Calculated properties

We ran r²SCAN+D3(BJ) on tetragonal NbPd2(100) surface (space group I4/mmm, #139) (10.0 Å thick film) and found that its workfunction is 4.3 eV. When neutral V_Se (site 2 of 3) in monoclinic TlAsSe3 (space group P2_1, #4) (40-site supercell) is calculated with TASK, the computed largest spacing between adjacent energy levels near the Fermi level is 1.490 eV and the computed energy gap between occupied and unoccupied states is 1.490 eV. When triclinic Mg19Sn2In3 (space group P1, #1) (near pair) is calculated with r²SCAN (remark: doubtful), the pair interaction energy (negative = attractive) is 0.173 eV. When orthorhombic In2GaAs3(100) surface (space group Cmc2_1, #36) (12.3 Å thick film) is calculated with GGA-PBEsol, the VBM depth below vacuum is 4.9 eV. When triclinic AlIn5Ga6O18 (space group P1, #1) is calculated with r²SCAN, the volume is 15 Å^3/atom. We ran r²SCAN on Sr substituting for Cs (10-fold site) in Cs3MnF7 (space group P4/mbm) (1 in 12) and found that its net magnetic moment of the simulation cell (spin only) is 13 Bohr magnetons and its maximum local spin moment is 3.020 Bohr magnetons. We ran HSE on monoclinic Hf4Zn2In5 (space group P2/m, #10) and found that its heat of formation is -0.2 eV atom⁻¹. When neutral N_i in hexagonal Ti6VSb2 (space group P-62m, #189) (27-site supercell) is calculated with r²SCAN, the density of electronic states g(E) within roughly 0.4 eV on either side of the Fermi level is 0.907 states/eV per atom. When tetragonal Rb2NbCl4Br2 (space group I4/mmm, #139) is calculated with SG4, the density of electronic states g(E) within roughly 0.4 eV on either side of the Fermi level is 0.784 states/eV per atom. We ran BLYP on Mn2Al3Ga3 (space group C222) and found that its magnetic moment per atom is 0.5 μ_B/atom. When C substituting for N (site 7 of 8) in Sc5In2GaN8 (space group Cm) (1 in 32) is calculated with HSE, the computed largest spacing between adjacent energy levels near the Fermi level is 2.112 eV and the computed energy gap between occupied and unoccupied states is 0.000 eV. When monoclinic WIr3Co2 (space group C2/m, #12) is calculated with r²SCAN, the a-axis lattice constant is 8.800 angstrom, the unit-cell parameter b is 2.700 angstrom, the lattice parameter c is 7.501 angstrom, the calculated density is 18.00 g cm⁻³, the mean distance to the closest neighbouring atom is 2.615 angstrom and the cell angle beta (conventional cell) is 114.6 °. When cubic K2VBr6(111) surface (space group Fm-3m, #225) (17.6 Å thick film) is calculated with BEEF-vdW, the magnetic moment per atom is 0.1 μ_B/atom. When rhombohedral MgTi3O6(11-20) surface (space group R-3, #148) (10.3 Å thick film) is calculated with r²SCAN+rVV10, the VBM depth below vacuum is 4.2 eV. When a neutral Pd-on-Mn antisite in MnPd5Bi (space group P4/mmm) (28-atom cell, from the pure elements) is calculated with SevenNet-0 (machine-learned potential), the energy of formation is 0.6 eV. We ran r²SCAN on Pb substituting for Hg (site 1 of 4) in MgCd3Hg4Te8 (space group Pm) (1 in 8) and found that its ΔE_sub is 0.1 eV. We ran HSE on LaYRu2Si2 (space group P4mm) and found that its second-order elastic constant C33 is 86.76 GPa, its second-order elastic constant C44 is 40.13 GPa and its Poisson's ratio (Hill) is 0.238. When the (11-20) surface of La6Co2Pd (space group P-31m) (10.4 Å film) is calculated with HSE, the workfunction is 2.6 eV. When tetragonal Ti2Ru3Ni2Al3 (space group P4mm, #99) is calculated with HSE (remark: doubtful: it includes the strain energy of another functional's geometry), the heat of formation is -0.9 eV atom⁻¹. We ran HSE on monoclinic Ba2Sn3O8(110) surface (space group C2/m, #12) (11.4 Å thick film) and found that its conduction band minimum below the vacuum level is 2.3 eV. When a (101) surface slab of V2Fe3Al (slab thickness ca. 11 Å, Miller indices {310} in the underlying cubic lattice, Ni substitution at the outermost Fe positions) is calculated with GGA-PBEsol (remark: doubtful), the mean distance to the closest neighbouring atom is 2.375 angstrom, the separation of the outermost nuclei along the surface normal is 9.751 angstrom and the distance from a substituted site to the nearest host atom in the film is 2.302 angstrom. When tetragonal HfTa5Mo4(110) surface (space group P4/mmm, #123) (9.1 Å thick film) is calculated with SevenNet-l3i5 (machine-learned potential), the surface energy γ is 2.1 J/m2. When Sb_S (site 1 of 3) in monoclinic Ta4MoS3Se7 (space group Cm, #8) (substituted fraction x = 1/9) is calculated with vdW-DF-cx (remark: doubtful: it includes the strain energy of another functional's geometry), the ΔE_sub is 2.8 eV. We ran SevenNet-l3i5 (machine-learned potential) on neutral Sc_Y in tetragonal YSc2Rh3 (space group P4/mmm, #123) (supercell size: 24 atoms, reference: pure elements) and found that its energy of formation is -0.3 eV. When Sb_As in monoclinic TeAsI (space group C2/m, #12) (substituted fraction x = 1/12) is calculated with r²SCAN+D4 (remark: doubtful: it includes the strain energy of another functional's geometry), the ΔE_sub is -0.4 eV. We ran BEEF-vdW on triclinic CdGeAsP (space group P1, #1) and found that its computed E_g is 0.0 eV. We ran mBEEF on Zr substituting for Zn in rock-salt ZnO (space group Fm-3m) (1 in 27) (remark: doubtful: it includes the strain energy of another functional's geometry) and found that its ΔE_sub is -1.9 eV. We ran PET-MAD-S 1.6 (machine-learned potential) on monoclinic Ga6AlInAs6Sb2 (space group Pm, #6) and found that its bulk modulus is 59 GPa. When B substituting for Ge in α-PbO2-type GeO2 (space group Pbcn) (1 in 8) is calculated with HSE (remark: doubtful: it includes the strain energy of another functional's geometry), the ΔE_sub is 2.4 eV. When rhombohedral BaRhZn2 (space group R3m, #160) is calculated with GGA-PBEsol, the second-order elastic constant C13 is 23.93 GPa, the second-order elastic constant C33 is 84.32 GPa, the second-order elastic constant C44 is 10.56 GPa, the Poisson's ratio (Hill) is 0.345, the longitudinal wave velocity of the polycrystalline aggregate is 3.504 km/s and the polycrystalline transverse sound velocity is 1.702 km/s. We ran r²SCAN on neutral H_i in cubic TiNbCo6 (space group Fm-3m, #225) (32-site supercell) and found that its density of electronic states g(E) within roughly 0.4 eV on either side of the Fermi level is 0.902 states/eV per atom. When cubic NiSbTe (space group P2_13, #198) is calculated with MS-PBEl, the density of electronic states g(E) within roughly 0.4 eV on either side of the Fermi level is 0.492 states/eV per atom.